crystal, symmetry, theory, remark, formation energy [eV/atom]
Bi4Ta2O11, P-1, SCAN, doubtful: it includes the strain energy of another functional's geometry, -2.07
HfZrCoSi2, I-4m2, HSE06 hybrid DFT, doubtful: it includes the strain energy of another functional's geometry, -0.51
Sr2CaAg6, P6/mmm, r2SCAN meta-GGA, -, -0.26
Ag5Se, P-62m, AM05, doubtful: it includes the strain energy of another functional's geometry, 0.01